compound & case & method & result \\
\hline
chd adsorbed on Ir(111) precovered with 11.6 F per nm² & 1.03 nm² cell, chd: 1,3-cyclohexadiene & rev-vdW-DF2 & shortest bond from adsorbate C to surface Ir 2.22 Å; shortest bond from adsorbate H to surface Ir 1.88 Å; longest C-C bond length within the adsorbate 1.51 Å; C-H bond length within the adsorbate 1.18 Å \\
cyclo-CH$_{2}$CH$_{2}$CHCHCH$_{2}$CHCHCH adsorption structure on IrAl(110) with Al/Ir surface termination & - & rev-vdW-DF2 & shortest bond from adsorbate C to surface Ir 2.18 Å; shortest bond from adsorbate C to surface Al 2.12 Å; longest C-C bond length within the adsorbate 1.54 Å \\